Computed values

With PET-OMat-S (machine-learned potential), we obtain for 2H-CuAlO2 a mean κ_lat (T = 300 K) of 45.49 W/m-K, a lattice thermal conductivity perpendicular to the c axis at room temperature of 44.42 W/m-K, a lattice thermal conductivity κL along c at room temperature of 47.64 W/m-K and an average lattice thermal conductivity of the isotopically pure crystal at room temperature of 46.05 W/m-K. In experiments on CuAlO2 (delafossite, R-3m), the thermal conductivity is 3.5 W/(m K) (298 K, bulk material) and the thermal conductivity is 3.5 W/(m K) (298 K).
Calculations on tetragonal YMnRuSi2 (space group I-4m2) with r²SCAN+rVV10 yield a net spin moment of 0.6 μB per atom.
Calculations on rhombohedral CaAgSCl (space group R-3m) (with the lattice vectors of CaAgSeCl) with r²SCAN+D3(BJ) yield a lowest optical phonon frequency at Γ (imaginary shown as negative) of 46.59 cm^-1.
With PET-OMAD-S (machine-learned potential), we obtain for Cu2ZnSiSe2Te2 (space group Fmm2) (+2% uniaxial strain along [001], other dimensions held) a lowest optical phonon frequency at Γ (imaginary shown as negative) of 58.09 cm^-1.
With PBEsol, we obtain for chalcopyrite ZnSnP2 (space group I-42d) (+1.6% uniaxial strain along [001], other dimensions held) a strain energy of 1.956 meV atom⁻¹ and a stress along the uniaxial loading direction (positive for tension) of 1.742 GPa.
Calculations on trigonal GaB2NP2 (space group P3m1) with LDA yield a theoretical Eg of 1.1 eV.
With HSE06+D3(BJ), we obtain for TaS2 (space group R-3m) (-0.8% biaxial strain in the (0001) plane) a theoretical Eg of 0.0 eV.
With HSE06, we obtain for IrCuAl2 (space group P4/mmm) (remark: doubtful: it includes the strain energy of another functional's geometry) a formation energy of -0.7 eV per atom.